K6Na3GaSb4 (space group P6_3/mmc, #194) was studied in r2SCAN+rVV10, where its theoretical direct-gap volume deformation potential a_V equals -1.42 eV and its bulk modulus of elasticity equals 19.9 GPa.
GaAl2Sb3 (space group Cc) was studied in r2SCAN+rVV10, where its theoretical direct-gap volume deformation potential a_V equals -2.60 eV and its bulk modulus of elasticity equals 57.0 GPa.
Within r2SCAN meta-GGA, orthorhombic BiF3 is found to have a theoretical direct-gap volume deformation potential a_V of -1.62 eV and a bulk modulus of elasticity of 65.1 GPa.
Within r2SCAN+rVV10, C8H6O5Zn (space group C2/c, #15) is found to have a theoretical direct-gap volume deformation potential a_V of 4.99 eV and a bulk modulus of elasticity of 18.4 GPa.
Within r2SCAN meta-GGA, Sm3RuO7 (space group Amm2, #38) (remark: 4f levels left out; 4f moments left out) is found to have a theoretical direct-gap volume deformation potential a_V of -0.14 eV, a slope of ln(magnetic moment) vs. ln(volume) of 0.06 and a bulk modulus of elasticity of 110 GPa.
Within r2SCAN+rVV10, In(TeO3)F (space group P2_1/c, #14) is found to have a theoretical direct-gap volume deformation potential a_V of 0.43 eV and a bulk modulus of elasticity of 31.7 GPa.
Sr2ZnBiSb (space group Cmc2_1, #36) was studied in r2SCAN+rVV10, where its theoretical direct-gap volume deformation potential a_V equals -2.31 eV and its bulk modulus of elasticity equals 35.0 GPa.
MgTe (space group R-3m, #166) was studied in r2SCAN+rVV10, where its theoretical direct-gap volume deformation potential a_V equals 2.20 eV and its bulk modulus of elasticity equals 12.9 GPa.
Ag3Sc(PO4)2 (space group C2/m) was studied in r2SCAN meta-GGA, where its theoretical direct-gap volume deformation potential a_V equals -2.96 eV and its bulk modulus of elasticity equals 83.0 GPa.
InSiAs (space group Imm2, #44) was studied in r2SCAN+rVV10, where its theoretical direct-gap volume deformation potential a_V equals -6.24 eV and its bulk modulus of elasticity equals 68.5 GPa.
AgAlSiS4 (space group I-4, #82) was studied in r2SCAN meta-GGA, where its theoretical direct-gap volume deformation potential a_V equals 1.35 eV and its bulk modulus of elasticity equals 43.8 GPa.
Within r2SCAN+U, PbMn3(PO4)3 (space group Imma) is found to have a theoretical direct-gap volume deformation potential a_V of -1.14 eV, a slope of ln(magnetic moment) vs. ln(volume) of 0.11 and a bulk modulus of elasticity of 107 GPa.
C2H6N8O5 (space group P-1) was studied in r2SCAN+rVV10, where its theoretical direct-gap volume deformation potential a_V equals 1.85 eV and its bulk modulus of elasticity equals 17.4 GPa.
Within r2SCAN+rVV10, 4H-SnSe2 is found to have a theoretical direct-gap volume deformation potential a_V of 2.29 eV and a bulk modulus of elasticity of 24.9 GPa.
Within r2SCAN+U, CaMoF5 (space group P2_1/c, #14) is found to have a theoretical direct-gap volume deformation potential a_V of -1.93 eV, a slope of ln(magnetic moment) vs. ln(volume) of 0.01 and a bulk modulus of elasticity of 36.0 GPa.
Within r2SCAN+U, Mn2VO5 (space group C2/c) is found to have a theoretical direct-gap volume deformation potential a_V of -3.93 eV, a slope of ln(magnetic moment) vs. ln(volume) of 0.25 and a bulk modulus of elasticity of 109 GPa.
Within r2SCAN meta-GGA, Nd3TaO7 (space group Cmcm, #63) (remark: 4f levels left out) is found to have a theoretical direct-gap volume deformation potential a_V of 2.71 eV and a bulk modulus of elasticity of 136 GPa.
Within r2SCAN meta-GGA, BaZnOSe (space group Cmcm, #63) is found to have a theoretical direct-gap volume deformation potential a_V of -2.83 eV and a bulk modulus of elasticity of 58.3 GPa.
Within r2SCAN+rVV10, Ga2AlAsTe3 (space group Cm, #8) is found to have a theoretical direct-gap volume deformation potential a_V of -4.29 eV and a bulk modulus of elasticity of 43.4 GPa.
LaAgOTe (space group P4/nmm, #129) was studied in r2SCAN meta-GGA, where its theoretical direct-gap volume deformation potential a_V equals -3.51 eV and its bulk modulus of elasticity equals 65.5 GPa.
hexagonal ZnIn2S4 (space group P-3m1, #164) was studied in r2SCAN+rVV10, where its theoretical direct-gap volume deformation potential a_V equals -0.50 eV and its bulk modulus of elasticity equals 33.7 GPa.
Within r2SCAN+rVV10, Bi2SnS4 (space group C2/m, #12) is found to have a theoretical direct-gap volume deformation potential a_V of 0.74 eV and a bulk modulus of elasticity of 42.0 GPa.
Within r2SCAN meta-GGA, AgCrSnSe3 (space group Cmcm, #63) is found to have a theoretical direct-gap volume deformation potential a_V of -0.92 eV, a slope of ln(magnetic moment) vs. ln(volume) of 0.20 and a bulk modulus of elasticity of 37.7 GPa.
Within r2SCAN+rVV10, Sr5OSe4 (space group I4, #79) is found to have a theoretical direct-gap volume deformation potential a_V of 2.32 eV and a bulk modulus of elasticity of 47.0 GPa.
Within r2SCAN+rVV10, IrWSe4 (space group Cm, #8) is found to have a theoretical direct-gap volume deformation potential a_V of 0.62 eV, a slope of ln(magnetic moment) vs. ln(volume) of 0.81 and a bulk modulus of elasticity of 36.0 GPa.
Within r2SCAN meta-GGA, AgRuO3 (space group R-3, #148) is found to have a theoretical direct-gap volume deformation potential a_V of 2.18 eV, a slope of ln(magnetic moment) vs. ln(volume) of 0.37 and a bulk modulus of elasticity of 102 GPa.
W2MoSe4S2 (space group P3m1, #156) was studied in r2SCAN+rVV10, where its theoretical direct-gap volume deformation potential a_V equals -1.49 eV and its bulk modulus of elasticity equals 35.4 GPa.
Within r2SCAN+rVV10, LuO(NO3) (space group Aem2, #39) is found to have a theoretical direct-gap volume deformation potential a_V of 0.78 eV and a bulk modulus of elasticity of 34.5 GPa.
Within r2SCAN meta-GGA, MnGa2Se2S2 (space group P1, #1) is found to have a theoretical direct-gap volume deformation potential a_V of -2.18 eV, a slope of ln(magnetic moment) vs. ln(volume) of 0.05 and a bulk modulus of elasticity of 41.2 GPa.
Within r2SCAN meta-GGA, Ti2(PO4)2(SeO4) (space group Cc, #9) is found to have a theoretical direct-gap volume deformation potential a_V of -0.45 eV and a bulk modulus of elasticity of 51.3 GPa.
Ba2NdSbO6 (space group R-3, #148) was studied in r2SCAN meta-GGA (remark: 4f levels left out), where its theoretical direct-gap volume deformation potential a_V equals -8.34 eV and its bulk modulus of elasticity equals 134 GPa.
Within r2SCAN+rVV10, C6H8BaN6O8 (space group P-1, #2) is found to have a theoretical direct-gap volume deformation potential a_V of 2.76 eV and a bulk modulus of elasticity of 24.1 GPa.